Simulation summary

Within r2SCAN+rVV10, the lanthanum silver zinc arsenide LaAgZnAs<sub>2</sub> (P3m1, trigonal) is found to have a density ρ of 6.82 g/cc, an E<sub>compound</sub> − E<sub>competing</sub> phases of 29 meV per atom and a cohesive energy per atom of 3.85 eV/atom.
The (130) surface of BiMg2O2(AsO4) (Cmcm) was studied in r²SCAN (remark: may be polar), where its surface energy σ equals 1.1 J/m2.
LiBaCu4V3O13 (P21/m) was studied in r2SCAN+U, where its shear modulus equals 37 GPa and its Young's modulus equals 99 GPa.
Within r2SCAN+U, the barium iron niobium oxide Ba<sub>3</sub>FeNb<sub>2</sub>O<sub>9</sub> (P-3m1, trigonal) is found to have a mean atomic volume of 14 Å³ per atom.